Computed values

| crystal | method | remark | ΔE_rxn (species adsorbed separately) [eV] |
|---|---|---|---|
| the reaction NH3* + O* → NH2* + OH* on Ru(10-11) | optB88-vdW//rev-vdW-DF2 | not checked against measurements | 0.14 |
| cyclo[CCCHCHCHCH]* → CHCHCHCHCC* on Mo(111) | rev-vdW-DF2 | not checked against measurements | -0.24 |